Simulation summary

bare AlN(10-10), C atom (in CH3; bonded to 3 H, and to Al of the surface) of reacted SiMe4 (split into C3H9Si (on Al and N) and CH3 (on Al)), coverage 1.08 per nm² by r2SCAN+rVV10 (remark: other products may be lower) → minimum bond distance r_min(C–H) 1.09 Å, C-H bond length (max) 1.10 Å, r(C_ads–Al_surf) 1.99 Å, height above the topmost non-hydrogen atom of the adsorbate-free surface 2.0 Å
gaseous Mo(NCMe)2, name: bis(acetonitrile)molybdenum by binary-encounter-Bethe (BEB) theory on Hartree-Fock orbitals with an ωB97M-V threshold (remark: not checked against measurements; Hartree-Fock's electronic state may differ from DFT's) → Maxwellian electron-impact ionization rate coefficient at Te = 2 eV 1.3e-14 m³/s, Maxwellian electron-impact ionization rate coefficient at Te = 3 eV 3.6e-14 m³/s, Maxwellian electron-impact ionization rate coefficient at Te = 5 eV 9.2e-14 m³/s, Maxwellian electron-impact ionization rate coefficient at Te = 10 eV 2.4e-13 m³/s
gadolinium substituted on the zirconium site at the 180° domain wall on (100) in ferroelectric Pca2_1 ZrO₂, with the tetragonal pattern reversed and the polar layers in register, charge -1, defect at (0, 0, 0) of the non-polar parent's cell, one defect per 51 Å² of wall by PBEsol on r2SCAN+rVV10 geometries (remark: not checked against measurements; uncorrected for its images' field, which can attract the wall) → defect binding energy at the domain wall, where positive values favour binding 0.147 eV, absolute domain-to-domain energy difference of the defect 0.000 eV
H/GaN(0001̄), reaction H* + H* → H2(g) (recombinative desorption) at two neighbouring top atoms (N-H and N-H), H on three top atoms in four, 1.05 nm² cell by rev-vdW-DF2//r2SCAN+rVV10 (remark: not checked against measurements; its electronic state is in doubt) → reaction energy to the adsorbed products, before desorption 4.72 eV, desorption energy of the gas-phase product 0.06 eV
2D heterojunction of monolayer HfSe₂ and polar α-In₂Se₃-structured monolayer Ga₂Se₃, 1×1 on 1×1 cells, the polar layer strained to fit, the polar layer's dipole towards HfSe2, which lies on its fourfold side by r2SCAN+rVV10 (remark: not checked against measurements; rough, as the gap is nearly or fully closed) → VBM vs. upper vacuum level (at 0.28 of Γ→M) -5.054 eV, fraction of the VBM state localized on layer 1 from the bottom 100 %, fraction of the VBM state localized on layer 2 from the bottom 0.00 %, energy of the conduction band bottom at M with the top-side vacuum level set to zero -4.989 eV, CBM weight on layer 1 from the bottom 1 %, CBM weight on layer 2 from the bottom 99 %
gaseous GaMe(SH), name: methyl(sulfanyl)gallium by PBE0-D3(BJ)//ωB97X-D3(BJ) (remark: not checked against measurements) → vertical ionization energy 7.65 eV, adiabatic ionization energy (AIE) 6.62 eV, EA_vert 1.08 eV, adiabatic electron affinity Eea 1.57 eV, vertical detachment energy (VDE) of the anion 1.90 eV
amorphous InGaZnO4, Ga atom (bonded to 4 O; 3.29 Å from the defect) at an O vacancy (charge 0; the missing O was bonded to 2 In, 1 Ga and 1 Zn; nearest metals In at 1.8 Å, Zn at 1.9 Å, Ga at 2.2 Å, In at 2.7 Å and Zn at 3.2 Å) by r2SCAN (remark: not checked against measurements; a learned potential made the glass; with the core hole its sign may differ) → initial-state ΔBE(Ga 1s) vs. the Ga mean in the defect-free film -0.03 eV, initial-state Ga 1s core-level shift (CLS) from the same atom's binding energy in the pristine structure 0.03 eV
w-CoO(0001) with a bridging OH density of 5.7 × 10¹⁴ cm⁻² (Co native oxide model), reaction [C6H6N]* + HfCl4 → Cl* + [C6H6N]HfCl3* at a full inhibitor layer of aniline (bound by aniline + OH* → C6H6N* + H2O; 3.6 per nm²), less one molecule per cell,, 1.40 nm² cell, gas at 10 Pa by transition-state theory on rev-vdW-DF2//r2SCAN+rVV10 (remark: not checked against measurements; no saddle was found; the product can fall back, so it assumes a further step that takes 1 s; the products lie above the transition state; this method nearly closes the oxide's gap; with estimated vibrations) → log10(net TOF / s⁻¹) at 150 °C, without competing reactions -7.2, log10(net TOF / s⁻¹) at 250 °C, without competing reactions -5.6, log10(net TOF / s⁻¹) at 350 °C, without competing reactions -4.5
C on the N site at the 180° domain boundary on the (101̄0) plane in wurtzite AlN, the zigzag inversion boundary IDB*, at +4% biaxial strain across the polar axis, charge -1, one defect per 94 Å² of wall, wall moving held flat by HSE06 on r2SCAN+rVV10 geometries (remark: not checked against measurements; uncorrected for its images' field, which can attract the wall) → energy barrier for the domain wall to step through the defect in the easier direction 1.860 eV, energy barrier for the domain wall to step through the defect in the harder direction 1.874 eV, overall migration barrier of the domain wall past the defect in the easier direction 2.029 eV, overall energy barrier for the domain wall to pass the defect, harder direction 2.053 eV
wurtzite GaN alloyed with Zn and Zr at 16.7% and 16.7% of the cation sites, respectively, stress-free, one quasi-random Ga32Zn8Zr8N48 cell, single domain by LDA (remark: not checked against measurements) → stiffness coefficient C11 295 GPa, stiffness coefficient C12 141 GPa, stiffness coefficient C13 121 GPa, stiffness coefficient C33 269 GPa, stiffness coefficient C44 74 GPa
second transition state in the aqueous cleavage of the Si-O bond of SiF3-OB(OH)3⁻ (a cluster model of borosilicate glass) by acid hydrolysis with H3O⁺, 3 further explicit waters, etchant at 1 mol/L, associative path; at this point: H transfer by B3LYP-D4/C-PCM → d(Si–O) for the bond to the leaving group 1.624 Å, absolute value of the imaginary frequency 586 cm^-1
rutile magnesium fluoride (space group P4₂/mnm, #136), P interstitial (Pᵢ) by DD-RSH-CAM (remark: a lower state may be missing; a further charge may be stable; this method missed its lab check) → most positive stable charge 5 e, lower end of the stable charge-state range -3 e
Si(100)-(2×1), with one H on each dimer atom, reaction Si-H* + Ru(dmpd)2 → Si-Ru(dmpd)* + Hdmpd (with further changes of bonds; Ru(dmpd)2 = bis(2,4-dimethylpentadienyl)ruthenium), 1.18 nm² cell by optB88-vdW//r2SCAN+rVV10 (remark: not checked against measurements) → energy of the adsorbed products relative to the separated reactants -0.74 eV
isolated K⁰–Sr⁰ atom pair, lowest electronic state found, relative to the separate atoms by scalar-relativistic CCSD(T) (remark: not checked against measurements) → interaction energy ΔE_int at 0.4 Å 2569.9 eV, interaction energy ΔE_int at 0.45 Å 1821.6 eV, interaction energy ΔE_int at 0.5 Å 1329.2 eV, interaction energy ΔE_int at 0.6 Å 772.4 eV, interaction energy ΔE_int at 0.7 Å 489.1 eV, interaction energy ΔE_int at 0.8 Å 322.6 eV
Ta (tantalum) (space group Im3̄m, #229), step running along the [11̄1] direction on the (110) facet, unreconstructed, one layer high, from the vicinal (6 5 -1) surface with terraces 14.7 Å wide, for the Ta atom with 8 neighbours within 3.41 Å by PBEsol → outward displacement from the bulk position normal to the vicinal surface -0.20 Å, average relative bond-length change Δd/d_bulk -3.0 %, centre of the occupied d band (εd − EF) -1.51 eV
gas-phase dissociation SiMe3(SH) → SiMe3 + SH by ωB97M-V//ωB97X-D3(BJ) (remark: not checked against measurements) → bond dissociation energy (BDE) at 0 K 4.12 eV
NiSi (nickel monosilicide) (space group Pnma, #62), free-standing (100) nanofilm (thickness 0.77 nm), 12 atomic layers, both faces Si-terminated and cut 0.87 Å above the next Ni layer, with 5.4 O atoms/nm² adsorbed in an ordered layer on the top face by PBEsol on rescaled r2SCAN geometries (remark: this method missed its lab check on elements' work functions) → work function Φ averaged over both faces 5.42 eV
amorphous indium gallium zinc oxide with an atomic ratio of In:Ga:Zn = 2:1:1, O atom (neighbours In at 2.05 Å (which has 5 O), In at 2.12 Å (5 O), In at 2.13 Å (6 O)), defect-free, quenched sample 6 by LAK ΔSCF on r2SCAN geometries (remark: not checked against measurements; a learned potential made the glass) → O 1s BE shift vs. mean O BE of the defect-free film -0.31 eV
gaseous HfCp2(OiPr)2 by PBE0-D3(BJ) → molecular dipole moment 0.62 D, highest occupied molecular orbital eigenvalue, ε_HOMO -6.33 eV, theoretical HOMO–LUMO gap 6.07 eV, zero-point vibrational energy (ZPVE) 957.1 kJ/mol, standard entropy S° at 298 K 631 J/(mol K), calculated harmonic wavenumber of the strongest IR absorption band 816 cm^-1
amorphous indium gallium zinc oxide with an atomic ratio of In:Ga:Zn = 3:2:1, Ga atom (bonded to 4 O; 2.98 Å from the defect) at interstitial H (charge -1; as a hydroxyl; nearest metals Zn at 2.5 Å, Ga at 2.5 Å, In at 2.7 Å, In at 2.8 Å and Ga at 3.0 Å) by r2SCAN (remark: such values missed their lab check; a learned potential made the glass; metals trap two of the electrons, and in HSE06 such forms are almost never as stable as charge +1) → ⁷¹Ga quadrupole coupling constant (C_Q) -14.6 MHz, EFG tensor asymmetry 0.52
YAG (Y3Al5O12) (space group Ia-3d), interstitial Ru by DD-RSH-CAM → shortest Ru–O bond length, q = 0 2.08 Å
fragmentation of gaseous BCl(NH₂)₂ into BCl(NH₂) and NH₂⁻ upon electron capture by PBE0-D3(BJ)//ωB97X-D3(BJ) (remark: not checked against measurements) → thermochemical threshold Eth(0 K) 4.82 eV
polar o-Hf₀.₅Zr₀.₅O₂ with 18.8% of the cations replaced by Cr and 4.69% of the O sites left vacant as compensation, stress-free, one quasi-random Hf13Zr13Cr6O61 cell by r2SCAN+rVV10 → effective CN of Cr 5.1, average bond length lav of Cr 1.982 Å, effective CN of Hf 6.3, average bond length lav of Hf 2.114 Å, effective CN of Zr 6.6, average bond length lav of Zr 2.134 Å
W (space group Im-3m), in tension along [111], other stresses relaxed by PBEsol → true axial stress σt under 15% tensile strain 33.4 GPa, true axial stress σt under 17.5% tensile strain 36.7 GPa, true axial stress σt under 20% tensile strain 39.3 GPa, true axial stress σt under 22.5% tensile strain 41.0 GPa, true axial stress σt under 25% tensile strain 41.4 GPa, true axial stress σt under 27.5% tensile strain 40.2 GPa
one H2O molecule on free-standing graphene with a six-atom hole (one ring) whose 6 rim atoms each carry one H by r2SCAN+rVV10 (remark: r2SCAN+rVV10 missed its lab check on the few such cases measured) → energy of the penetration transition state with respect to the free gas 0.94 eV, physical adsorption energy (negative = energetically favorable) -0.360 eV, activation barrier Ea for the physisorbed species to penetrate the sheet 1.30 eV
H2S adsorbed on hydroxylated hexagonal La2O3(0001), with 10.0 OH per nm², coverage 0.83 per nm², reacted: split into SH (on La) and H (on O), 1 S-H bond opened by r2SCAN+rVV10 (remark: not checked against measurements; one of several forms of this termination; the surface is metastable, as it has a lower form; other products may be lower) → E_ads for reactive adsorption from the gas phase (negative if exothermic) -1.32 eV
Si0.5Ge0.5(100)-(2×1), with one H on each dimer atom, etch step (*Si)2(*SiH)GeH + HCl(g) → (*Si)(*SiH)GeHCl + *SiH (HCl breaking the Ge-Si back bond), at a site where one Ge atom starts bonded to H at 1.54, Si at 2.40, Si at 2.41, Si at 2.44 Å, 1.22 nm² cell by ωB97M-V//r2SCAN+rVV10 (remark: r2SCAN+rVV10 missed its lab check on barriers; a lower path may exist; one random arrangement of the alloy; other bonds change too) → intrinsic activation energy (relative to the adsorbed reactant) 2.03 eV, energy of the transition state relative to the isolated reactants 1.82 eV, ETS − E_intermediate for the reverse step 0.61 eV, overall activation barrier (maximum energy increase from any state to a subsequent one) 2.03 eV
4H-silicon carbide, N–N defect pair (Nᵢ–Nᵢ), 4H polytype, charge -1, spin 1/2, about C1 symmetry, nucleus: Si with 4 C at 1.90 to 1.99 Å and 1 N at 1.97 Å, 1.97 Å from the atom with the most spin by DD-PBE0 on HSE06 geometries (remark: this charge is never the stable one) → spin-up minus spin-down electron count in the atom's Voronoi cell 0.011 electrons
the reaction cyclo[C(CHCH)CHCHCHCH]* → cyclo[C(CCH)CHCHCHCH]* + H* on Mo(110) by r2SCAN+rVV10//rev-vdW-DF2 (remark: the same calculation in rev-vdW-DF2 missed its lab check) → forward activation barrier from the adsorbed reactant 0.60 eV
H/GaN(0001), neutral Ge atom on Ga's site, H on three top atoms in four, 1.05 nm² cell by rev-vdW-DF2//r2SCAN+rVV10 (remark: r2SCAN+rVV10 missed its lab check; the polar slab has an unscreened field; the reference has a trapped carrier, so it depends on that one's depth) → segregation energy from the fifth atomic layer to the top atomic layer (a covered site) (negative if favourable) -0.79 eV, segregation energy from the fifth atomic layer to the top atomic layer (a threefold site) (negative if favourable) -0.92 eV, E_seg (atomic layer 5 → 3, negative if favorable) -0.38 eV
bare anatase TiO₂(101), reaction Ti(OCH3)2* + CH3OH(g) → Ti(OCH3)3* + H* (on O) at a top Ti atom (originally bonded to 5 O), 1.55 nm² cell by RPBE//r2SCAN+rVV10 (remark: not checked against measurements; a state may be metastable; the last uptake includes an O atom's return to its site) → reaction energy for uptake of the ligand -0.19 eV
bare m-ZrO₂(1̄11) surface, W atom (in F5W; bonded to 5 F, and to 2 O of the surface) of reacted WF6 (split into F5W (on O and Zr) and F (on Zr)), coverage 0.75 per nm² by HSE06 ΔSCF on r2SCAN+rVV10 geometries (remark: its lab check passed, but had no case like this; its calibration, in a metal, may not carry over; other products may be lower; less sure, as electrons probably drifted into a level that the hole pulls down; functionals disagree widely; less sure for a transition metal in a compound) → W 4f7/2 BE (vs. E_vac of the adsorbate-free surface, one-point calibration to experiment) 42.76 eV